DFT results

r2SCAN+rVV10 predicts that the etch step (*Ge)(*GeH)2GeH + HBr(g) → (*GeH)2GeHBr + *GeH (HBr breaking the Ge-Ge back bond) on Ge(110), with one H on each top Ge atom (1.36 nm² cell) has a Ge-Br distance at the transition state (a bond that the reaction forms) of 3.07 Å, a Ge-H distance at the transition state (a bond that the reaction forms) of 1.97 Å, a Br-H distance at the transition state (a bond that the reaction breaks) of 1.89 Å, a Ge-Ge distance at the transition state (a bond that the reaction breaks) of 3.05 Å and a lower bound on the transition state's imaginary frequency of 732 cm-1.